Calculated properties

crystal & symmetry & system & functional & remark & result \\
\hline
reaction Ru(C6H6)(tmm)* + O* → Ru(tmm)* + cyclo[CH(O)CHCHCHCHCH]* on Ru(0001) & - & tmm: trimethylenemethane & harmonic transition-state theory on RPBE//rev-vdW-DF2 & only an estimate, as no saddle converged & log10 of the forward rate constant in s⁻¹ (200 °C, per site at unit coverages) -1.3; log10 of the forward rate constant in s⁻¹ (300 °C, per site at unit coverages) 1.0; log10 of the forward rate constant in s⁻¹ (400 °C, per site at unit coverages) 2.7; log10 of the backward rate constant in s⁻¹ (300 °C, per site at unit coverages) -2.8 \\
freestanding ZrO$_2$ membrane with (111) faces and 5 cation layers, derived from the polar oIII polymorph (Pca2_1) & - & P along [001], double-sided H$_2$O adsorption (2 per face) with 1 H⁺ removed at P+ and re-adsorbed at P−, all per 46 Å² cell & one-shot HSE06 on r2SCAN+rVV10 orbitals and geometries & not checked against measurements; sensitive to the arrangement of H & change in ionisation energy from the bare film (from the bulk band edge, mean of both faces) -1.11 eV \\
the aqueous equilibrium [Ru(C2H7NO)(H2O)4]³⁺ + C2H7NO ⇌ [Ru(C2H7NO)2(H2O)2]³⁺ + 2 H2O & - & ligand, in any protonation state: ethanolamine & LC-ωPBE-D3(BJ)/SMD//B3LYP-D4 with no outer waters & the same calculation in ωB97M-V/SMD missed its lab check; the method's mean absolute error on like measurements is 8.8 log units & log10 of the binding constant at 25 °C 15.4 \\
amorphous indium zinc oxide with an atomic In:Zn ratio of 2:1 & - & In atom (bonded to 5 O; to 6 O without the defect; 3.55 Å from the defect) at interstitial H (charge +1; as a hydroxyl; nearest metals In at 2.4 Å, In at 2.7 Å, In at 2.8 Å, In at 2.9 Å and In at 3.3 Å) & LAK on r2SCAN geometries & such values missed their lab check, which had only other elements; a learned potential made the glass & quadrupole coupling C_Q of ¹¹⁵In -221 MHz \\
β-Si3N4 & P63/m & Si on N's site, charge 0, spin 1/2, on the N site with 3 Si at a mean 1.73 Å, about C3h symmetry, nucleus: N with 3 Si at 1.76 Å, 2.83 Å from the atom with the most spin, mean of 2 alike & DD-PBE0 on HSE06 geometries & this charge is never the stable one & isotropic ¹⁴N hyperfine coupling a 22.1 MHz; axial ¹⁴N hyperfine coupling b (A∥ = a + 2b) 4.54 MHz; quadrupole coupling eQVzz/h of ¹⁴N -2.23 MHz; net spin on the atom (in its Voronoi cell) 0.097 electrons \\
hexagonal WS$_2$ (2H, P63/mmc) with 6.25% As occupancy of the S site (2.3×10²¹ As atoms/cm³) & - & layered bulk, neutral dopants in a periodic supercell, undoped r2SCAN+rVV10 lattice parameters, without SOC & r2SCAN on r2SCAN+rVV10 geometries & not checked against measurements & Fermi level below the valence band edge (undoped host with as many holes in jellium) 0.725 eV \\
atomic H adsorbed on Rh(211) precovered with 7.5 O per nm² & - & 1.07 nm² cell & rev-vdW-DF2 & - & shortest bond from adsorbate H to surface Rh 1.73 Å \\
first intermediate in the aqueous cleavage of the Ge-O bond of Ge(OH)3-OSiH3 (a cluster model of SiGe's oxide) by HCl & - & 3 further explicit waters, etchant at 1 mol/L, its parts already together, associative path; at this point: adduct & B3LYP-D4/C-PCM & - & Ge-O distance (bond to the leaving group) 1.858 Å; Ge-Cl distance (new bond) 2.479 Å; angle between the new bond and the bond to the leaving group 180 degrees \\
titanium disilicide & Fddd & P at a vacancy trap on the Ti sublattice & r2SCAN & not checked against measurements; a lower, broken-up form of the interstitial isn't counted & log10 of the vacancies per host atom needed to trap half of the P (100 °C) -29.1; log10 of the vacancies per host atom needed to trap half of the P (400 °C) -16.2; log10 of the vacancies per host atom needed to trap half of the P (800 °C) -10.2 \\
gas-phase dissociative attachment (e + AlH(SH) → SH + AlH⁻) & - & - & B2GP-PLYP-D3(BJ)//ωB97X-D3(BJ) & not checked against measurements & thermochemical threshold energy at 0 K 2.53 eV \\
reaction NiCp(NO)(g) + 6 SiH2Cl2(g) → NiSi2(s) + CpH(g) + 4 SiHCl3(g) + 7/2 H2(g) + NO(g) & - & - & ωB97M-V with measured sublimation enthalpies and rev-vdW-DF2's formation energy of the solid & this method missed its lab check & reaction enthalpy at 298 K -2.08 eV \\
gaseous Sn(O2CH) & - & name: (formato)tin & ωB97X-D3(BJ) & - & zero-point energy 0.634 eV; lowest harmonic wavenumber 250 cm-1; highest harmonic wavenumber 3094 cm-1 \\
Ir(111), with a quarter layer of O in fcc hollows (2×2) & - & C atom (bonded to 3 H and C; one of 3 alike) of intact adsorbed AlEt3, coverage 0.98 per nm² & r2SCAN ΔSCF on r2SCAN+rVV10 geometries & not checked against measurements; at best metastable, as a reacted form is lower & core-level C 1s binding-energy shift (relative to C bonded to 3 H and C in gaseous AlEt3, after adding the adsorbate-free surface's work function) -1.32 eV; initial-state part of the C 1s shift (relative to C bonded to 3 H and C in gaseous AlEt3, after adding the adsorbate-free surface's work function) 1.64 eV; final-state (screening) part of the C 1s shift (relative to C bonded to 3 H and C in gaseous AlEt3, after adding the adsorbate-free surface's work function) -2.96 eV \\
clean Mo(110) & - & H2O adsorbed on a full inhibitor layer of bis(dimethylamino)dimethylsilane (bound by SiMe2(NMe2)2 → SiC6H17N2* + ½ H2; 2.0 per nm²), 1.54 nm² supercell & optB88-vdW//r2SCAN+rVV10 & r2SCAN+rVV10 missed its lab check on layers' densities and losses; includes a rearrangement of the surface & molecular adsorption energy (negative if bound) -0.24 eV \\
electron-impact fragmentation of TiCl(NH$_2$) gas into the positive ion TiCl⁺ and the negative ion NH$_2$⁻ & - & - & ωB97M-V//ωB97X-D3(BJ) & not checked against measurements & thermochemical threshold energy at 0 K 10.27 eV \\
added chlorine atom in amorphous WSi$_2$ & - & in one cell, at the most stable site, with nearby atoms W 2.38, W 2.45, Si 2.92 Å away & r2SCAN & a most stable site has a host atom moved to another place, and a lower one may have been missed; a learned potential made the glass & Bader charge of Cl -0.65 e; rough partial volume of Cl 14.4 Å³; largest displacement of a host atom (one of Si) 2.97 Å \\
isolated neutral B–Cs atom pair & - & collision treated classically, repulsive wall only, lowest state found, as a function of relative translational energy & scalar-relativistic CCSD(T) & not checked against measurements & momentum-transfer cross section (at 100 eV) 3.13 Å²; momentum-transfer cross section (at 300 eV) 1.66 Å² \\
initially bare Pt(111), after adsorbing 7.5 Br per nm² & - & 0.80 nm² cell & r2SCAN+rVV10 & a rebuilt layer, which a real surface needn't reach; r2SCAN+rVV10's magnetism here may be an artefact & mean Bader charge before the modification (surface Pt bonded to 1 Br of the added atoms) -0.05 e; mean Bader charge after the modification (surface Pt bonded to 1 Br of the added atoms) 0.06 e; mean length of the intact back bonds to Pt before the modification (surface Pt bonded to 1 Br of the added atoms) 2.783 Å; mean length of the intact back bonds to Pt after the modification (surface Pt bonded to 1 Br of the added atoms) 2.771 Å \\
monoclinic hafnium dioxide & P2$_1$/c & La–H complex (La$_\text{Hf}$–H$_\text{i}$), charge -1, spin 1/2, about C1 symmetry, nucleus: O with 4 Hf at 2.09 to 2.38 Å, 2.18 Å from the atom with the most spin & r2SCAN on HSE06 geometries & this charge is never the stable one; in a test radical the isotropic part was over 25% off the all-electron value & isotropic ¹⁷O hyperfine coupling a -5.25 MHz; axial ¹⁷O hyperfine coupling b (A∥ = a + 2b) -5.78 MHz \\
vitreous Si$_2$N$_2$O & - & one H2O molecule, transition state at the bottleneck of one cell, in a ring of 7 Si, 5 N and 2 O atoms, centered 1.79 Å from the nearest atom of the unperturbed glass, shortest contact H–O 1.42 Å & r2SCAN+rVV10 & a learned potential made the glass; for the intact gas, which may also react with the glass & Bader charge of the molecule -0.07 e; longest bond length in the molecule 1.026 Å; largest displacement of an atom of the glass 0.55 Å; strain energy of the glass 2.13 eV \\
amorphous SiO2 with 4.1 OH per nm² & - & (cyclopentadienyl)tris(dimethylamido)hafnium adsorbed on a full inhibitor layer of HCOOH (bound by HCOOH + OH* → CHO2* + H2O; 4.1 per nm²), 1.45 nm² cell & rev-vdW-DF2//r2SCAN+rVV10 & not checked against measurements; one patch of a glass that a learned potential made; the slab has a lower form & molecular adsorption energy (negative if bound) -0.58 eV \\
gaseous CrO(OH) & - & name: hydroxooxochromium & B2GP-PLYP-D3(BJ)//ωB97X-D3(BJ) & not checked against measurements; spin-contaminated & adiabatic ionization energy 8.60 eV; vertical electron affinity 0.69 eV \\
wurtzite-type AlN containing Hf at 6.25% of cation sites and charge-balancing cation vacancies at 2.08% of cation sites & - & zero stress, single Al$_{44}$Hf$_3$N$_{48}$ SQS, homogeneous polarization switching via the nonpolar h-BN-like phase & r2SCAN & the same calculation in r2SCAN+rVV10 missed its lab check; real films switch at far lower fields & intrinsic coercive field from the path's steepest slope (forward) 25.2 MV/cm; intrinsic coercive field from the path's steepest slope (backward) 24.9 MV/cm \\
zinc blende Al$_{0.75}$Sc$_{0.25}$N doped with Ge on 18.8% of cation sites, charge-compensated by cation vacancies on 6.25% of cation sites & - & zero pressure, one Al$_{24}$Sc$_{12}$Ge$_9$N$_{48}$ SQS & PBEsol & not checked against measurements & lattice constant a 4.493 Å \\